Simulation summary

When L12 Pt3In (Pm-3m, cubic) is calculated with r²SCAN, the intrinsic resistivity at 300 K is 21.5 uOhm cm.